DFT results

Cd6S2Se3Te (P31m) / DFT-PBEsol / compression modulus: 53 GPa
A7 Sb / DFT (LDA) / compression modulus: 44 GPa; vs expt.: bulk modulus 38.3 GPa (298 K, isothermal)
HfNbCSi (R3m) / SevenNet-l3i5 (machine-learned potential) / compression modulus: 171 GPa
Be7HgS6Te2 (P3m1) / SevenNet-0 (machine-learned potential) / compression modulus: 64 GPa
Al3PAs2 (Imm2) / PET-MAD-S 1.6 (machine-learned potential) / compression modulus: 71 GPa
TiO2 (P3_221) / MACE-MPA-0 (machine-learned potential) / compression modulus: 34 GPa; vs expt.: TiO2 (tetragonal): bulk modulus 215 GPa (single crystal, adiabatic, ultrasonic)
Pt2ZnHgF12 (P-1) / DFT-PBEsol / compression modulus: 54 GPa
HfS2 (P6_3mc) / PBE+D3(BJ) / compression modulus: 41 GPa; vs expt.: HfS2 (P-3m1): bulk modulus 31.9 GPa
ordered WSe1.5Te0.5 (P-6m2), P3m1 order with 15% unlike pairs / PBE+D3(BJ) / compression modulus: 56 GPa
Cd5HgS3Te3 (P3m1) / Stillinger-Weber (force field) / compression modulus: 50 GPa
AlY4N5 (R-3m) / PET-MAD-S 1.6 (machine-learned potential) / compression modulus: 163 GPa
Fe4Pd2PtNi (C2/m) / MACE-MPA-0 (machine-learned potential) / compression modulus: 175 GPa